* SnHf$_{2}$S$_{3}$Se$_{3}$ [P3m1]: rVV10 (remark: without LO-TO splitting) highest phonon wavenumber at q = 0 (without LO–TO splitting) 325 1/cm
* AuRb$_{5}$I$_{4}$ [I4/mmm], (001) plane strained biaxially by +0.5%: optPBE-vdW strain energy per atom 0.216 meV per atom, mean in-plane stress σ$_{∥}$ (positive = tensile) 0.150 GPa